DFT results

| Compound | Space group | Functional | Result |
|---|---|---|---|
| AgScV2Te4 | P21/m, monoclinic | HSE | net magnetic moment μ 0.00 Bohr magnetons per atom |
| HfMo6S8 | R-3, rhombohedral | HSE | calculated band-gap energy 0.90 eV |